- monoclinic PbSn5Se8 (C2/m): rMS-RPBEl (remark: doubtful: it includes the strain energy of another functional's geometry) formation energy -0.28 eV/atom
- tetragonal Zn4AuBa5 (P4/mmm): GAM formation energy -0.10 eV/atom